amorphous Si3N4 surface with 4.3 NH2 nm⁻² and 4.3 NH nm⁻², reaction N-H* + MoO2Cl2 → N-MoO2Cl* + HCl at a full inhibitor layer of 1,2-ethanedithiol (bound by ethanedithiol + NH2* → C2H5S2* + NH3; 3.4 per nm²), less one molecule per cell,, cell footprint 1.16 nm² by HSE06-D3(BJ)//r²SCAN+rVV10 (remark: not checked against measurements; an unconfirmed saddle; its edge-sharing tetrahedra may be unusually reactive; one patch of a glass that a learned potential made; the reference layer relaxed to a lower form; the slab has a lower form) -> apparent activation energy relative to the separated reactants -0.09 eV, ETS − EIS, with the adsorbed state as initial state (IS) 1.00 eV
amorphous HfO2 with 6.7×10¹⁴ OH/cm², reaction O-H* + Ru(EtCp)2 → O-Ru(EtCp)* + EtCpH (Ru(EtCp)2 = bis(ethylcyclopentadienyl)ruthenium), cell footprint 1.19 nm² by HSE06-D3(BJ)//r²SCAN+rVV10 (remark: r2SCAN+rVV10 missed its lab check on barriers; one patch of a glass that a learned potential made) -> apparent activation energy relative to the separated reactants 0.73 eV